Calculated properties

| compound | symmetry | case | functional | result |
|---|---|---|---|---|
| Al6 Ti1 W2 | C222 | - | PBEsol+DMFT | largest persistent d-electron local moment in the paramagnet 0.344 Bohr magnetons; max. instantaneous d moment 1.673 Bohr magnetons; quasiparticle mass enhancement 1.122 |
| Mn6O | P-31m | - | PBEsol+DMFT | largest persistent d-electron local moment in the paramagnet 0.617 Bohr magnetons; max. instantaneous d moment 2.172 Bohr magnetons; quasiparticle mass enhancement 1.825 |
| Al1 B2 Fe2 | Cmmm | uniaxial [100] strain of +3.6% | PBEsol+DMFT | largest persistent d-electron local moment in the paramagnet 0.734 Bohr magnetons; max. instantaneous d moment 1.802 Bohr magnetons; quasiparticle mass enhancement 2.242 |
| Mn2FePtNi2 | P3m1 | - | PBEsol+DMFT | largest persistent d-electron local moment in the paramagnet 3.643 Bohr magnetons; max. instantaneous d moment 3.784 Bohr magnetons |
| C1 Ga1 Nb1 Ti1 | P-6m2 | - | PBEsol+DMFT | largest persistent d-electron local moment in the paramagnet 0.064 Bohr magnetons; max. instantaneous d moment 1.693 Bohr magnetons; quasiparticle mass enhancement 1.094 |
| Fe1 Ni1 Pd1 | Imm2 | - | PBEsol+DMFT | largest persistent d-electron local moment in the paramagnet 2.612 Bohr magnetons; max. instantaneous d moment 2.810 Bohr magnetons |
| FeIr3 | P63/mmc | on the lattice of WIr3 | PBEsol+DMFT | largest persistent d-electron local moment in the paramagnet 1.604 Bohr magnetons; max. instantaneous d moment 2.353 Bohr magnetons; quasiparticle mass enhancement 1.964 |
| Nb1 Ni1 Ta1 | Fmmm | - | PBEsol+DMFT | largest persistent d-electron local moment in the paramagnet 0.131 Bohr magnetons; max. instantaneous d moment 1.748 Bohr magnetons; quasiparticle mass enhancement 1.105 |
| N3 Ni4 | I4/mmm | cell parameters taken from Mn4N3 | PBEsol+DMFT | largest persistent d-electron local moment in the paramagnet 0.348 Bohr magnetons; max. instantaneous d moment 1.313 Bohr magnetons; quasiparticle mass enhancement 1.765 |
| Mo3 Ti5 | P4/mmm | - | PBEsol+DMFT | largest persistent d-electron local moment in the paramagnet 0.203 Bohr magnetons; max. instantaneous d moment 1.765 Bohr magnetons; quasiparticle mass enhancement 1.174 |
| trinickel tetraselenide | C2/m | cell parameters taken from Pd3Se4 | PBEsol+DMFT | largest persistent d-electron local moment in the paramagnet 0.239 Bohr magnetons; max. instantaneous d moment 1.110 Bohr magnetons; quasiparticle mass enhancement 1.397 |
| Sc2RuRhCo4C2 | I4/mmm | - | PBEsol+DMFT | largest persistent d-electron local moment in the paramagnet 0.342 Bohr magnetons; max. instantaneous d moment 1.484 Bohr magnetons; quasiparticle mass enhancement 1.741 |